Calculated properties

Task: estimate the HSE06-D3(BJ)//r²SCAN+rVV10 result for the reaction PH3(g) → PH2* + H* (dissociative adsorption; PH2 goes to the Si atom and H to the Sb atom) at the two atoms of one dimer (bare Si and bare Sb) on clean (001) surface of silicon with 2×1 periodicity (2.36 nm² cell) (remark: not checked against measurements; its electronic state is in doubt; the adsorbed state is at another site).
Answer: adsorption energy before reaction (negative if bound) -1.38 eV

Q: What does rev-vdW-DF2//r²SCAN+rVV10 give for the etch step Cl2(g) → Cl (held as an anion, near the surface but with no covalent bond to it) + Cl (on its neighbour Si and the site's own Si), with the surface's Si-Si (the named bond) parted (the first reaction of Cl2 near the Si-Si back bond of (*Si)2SiCl2; once the site has reacted with 1 Cl2) on Si(111) with one Cl bonded to every outermost Si atom (1.15 nm² cell) (remark: not checked against measurements; an adsorbed atom starts beneath the surface; includes the strain of a crowded layer)?
A: The adsorption energy before reaction (negative if bound) is -0.19 eV and the reaction energy (from the separated reactants to the product) is -0.26 eV.

Task: estimate the HSE06-D3(BJ)//r²SCAN+rVV10 with a ωB97M-V cluster correction result for the etch step (*N)2(*NH)Si(OH) + HF(g) → (*N)(*NH)SiF(OH) + *NH (HF breaking the Si-N back bond (to *N)) on β-Si3N4(0001) (OH: 6.0 nm⁻², NH: 6.0 nm⁻²) (1.50 nm² cell) (remark: not checked against measurements; the surface is metastable, as it has a lower form).
Answer: adsorption energy before reaction (negative if bound) -0.46 eV and reaction energy (from the separated reactants to the product) -0.02 eV

Task: estimate the r²SCAN+rVV10 result for the reaction SiH4(g) → SiH3* + H* (dissociative adsorption; SiH3 goes to the Ge atom and H to the Si atom) at two neighbouring rebonded atoms at a step's foot (bare Si and bare Ge) on otherwise H-covered Si(001)-2×1 with rebonded SB steps (4.73 nm² cell) (remark: not checked against measurements).
Answer: adsorption energy before reaction (negative if bound) -0.32 eV and reaction energy (from the separated reactants to the product) -2.29 eV